Task: estimate the DFT-LDA result for the (101̄0) surface plane of NbTi₂C₃ (#164) (13.3 Å thick).
Answer: electronic density of states near the Fermi level (within about 0.2 eV) 0.263 states/eV per atom

Task: estimate the r²SCAN result for a (110) film of Ti2NbSb (about 10 Å thick (on the ordered crystal's own axes), with P for the outermost Sb).
Answer: electronic density of states near the Fermi level (within about 0.2 eV) 0.959 states/eV per atom

Q: What does r2SCAN+rVV10 give for a 2D sheet of SbSe (#12) (number of layers: 1)?
A: The electronic density of states near the Fermi level (within about 0.2 eV) is 0.016 states/eV per atom.

Task: estimate the GGA-PBEsol result for the (100) surface plane of TbNi₂P₂ (#139) (5.7 Å thick).
Answer: electronic density of states near the Fermi level (within about 0.2 eV) 1.892 states/eV per atom, spin polarization P close to the Fermi level -70.47 % and largest atomic spin magnetic moment 5.918 μB

Q: What does MS-PBEl give for the (001) surface plane of Hf₄AuS₈ (#216) (15.6 Å thick)?
A: The electronic density of states near the Fermi level (within about 0.2 eV) is 0.297 states/eV per atom.

Q: What does HSE give for BaLa₂Co (#164)?
A: The electronic density of states near the Fermi level (within about 0.2 eV) is 0.889 states/eV per atom and the average Fermi velocity is 3.080 10⁵ m/s.

Task: estimate the vdW-DF-cx result for FePtNi (C2).
Answer: electronic density of states near the Fermi level (within about 0.2 eV) 0.785 states/eV per atom, spin polarization P close to the Fermi level -49.87 % and largest atomic spin magnetic moment 2.938 μB

Q: What does GGA-PBEsol give for the (101̄0) surface plane of Ti₃Ir₂In₃ (#189) (6.3 Å thick)?
A: The electronic density of states near the Fermi level (within about 0.2 eV) is 0.807 states/eV per atom.

Task: estimate the GGA-PBEsol result for the (110) surface plane of NbMnFeAl (#216) (10.4 Å thick).
Answer: electronic density of states near the Fermi level (within about 0.2 eV) 0.893 states/eV per atom, spin polarization P close to the Fermi level -37.46 % and largest atomic spin magnetic moment 2.765 μB

Task: estimate the HSE result for the (100) surface plane of RuRh₂Pt (#139) (3.8 Å thick).
Answer: electronic density of states near the Fermi level (within about 0.2 eV) 1.207 states/eV per atom

Q: What does HSEsol give for the (110) surface of Hf2MoRu (P4/mmm) (11.4 Å film)?
A: The electronic density of states near the Fermi level (within about 0.2 eV) is 0.863 states/eV per atom.

Q: What does r²SCAN give for the (112̄0) surface plane of Co₄PtNi₃ (#160) (3.8 Å thick) (remark: doubtful)?
A: The electronic density of states near the Fermi level (within about 0.2 eV) is 0.817 states/eV per atom and the spin polarization P close to the Fermi level is -64.99 %.

Q: What does r²SCAN give for the (112̄0) surface plane of AuAg₃In (#160) (7.4 Å thick)?
A: The electronic density of states near the Fermi level (within about 0.2 eV) is 0.257 states/eV per atom.

Q: What does HSE give for BaMoSbO₆ (#149)?
A: The electronic density of states near the Fermi level (within about 0.2 eV) is 0.239 states/eV per atom.

Q: What does WC give for the (112̄0) surface plane of Sr₂Ca₄La (#156) (7.8 Å thick)?
A: The electronic density of states near the Fermi level (within about 0.2 eV) is 1.261 states/eV per atom.

Q: What does HSE give for the (101̄0) surface plane of MgLaCu (#189) (6.6 Å thick)?
A: The electronic density of states near the Fermi level (within about 0.2 eV) is 0.566 states/eV per atom.